DFT results

| Crystal | Space group | Case | experiment | Functional | Work function [eV] |
|---|---|---|---|---|---|
| Ti3Al7 | C2/m, monoclinic | (001) facet | - | r²SCAN | 4.53 |
| InHf4N3 | P6_3/mmc, hexagonal | (10-10) facet | - | r²SCAN | 3.26 |
| CaPb3 | Pm-3m, cubic | (221) facet | - | r²SCAN | 3.52 |
| ErScNi | Pnma, orthorhombic | (101) facet, no spin | - | r²SCAN | 3.14 |
| HfN | P6_3/mmc, hexagonal | (10-10) facet | HfN (Fm-3m): work function 3.7 eV | r²SCAN | 3.28 |
| ZrSiO | Cmcm, orthorhombic | (150) facet | - | r²SCAN | 4.29 |
| FeCo | Fd-3m, cubic | (110) facet | - | r²SCAN | 4.85 |
| SrAl3 | P63/mmc | (11-24) surface | - | r²SCAN | 3.28 |
| LaCo3Pt2 | P6/mmm, hexagonal | (30-31) facet | - | r²SCAN | 3.68 |
| Fe2Ga | P6222 | (11-21) surface | - | r²SCAN | 4.58 |
| MoSi | P4/nmm | (110) surface | - | r²SCAN | 4.50 |
| Ni3Ga | Pm-3m | (110) surface | - | r²SCAN | 4.34 |
| La2Ru3Ge5 | Ibam, orthorhombic | (011) facet | - | r²SCAN | 3.85 |
| Ge2Nb9S6 | P-62m, hexagonal | (10-10) facet | - | r²SCAN | 4.49 |
| Ta9Au2 | I4/mmm, tetragonal | (107) facet | - | r²SCAN | 4.11 |
| Ni3B | Pnma, orthorhombic | (010) facet, no spin | - | r2SCAN+rVV10 | 4.37 |
| Cu3Au-type Pt3Pb | - | (111) facet | - | r²SCAN | 4.77 |
| NiRhBi4 | P2_1/c, monoclinic | (001) facet, no spin | - | r2SCAN+rVV10 | 3.93 |
| IrGa2 | Fm-3m | (110) surface | - | r²SCAN | 4.61 |
| Pt4Ge2SiB | P2_1, monoclinic | (100) facet | - | PBEsol | 4.79 |
| RbIr4GaAl2Si | P4/nmm | (001) surface | - | r²SCAN | 1.90 |
| Lu2Sc3O7 | C2/m, monoclinic | (101) facet | - | r²SCAN | 3.38 |
| TiV2N3 | C2/m | (131) surface | - | r²SCAN | 3.11 |
| Ba2P | P63/mmc | (0001) surface | - | r2SCAN+rVV10 | 3.01 |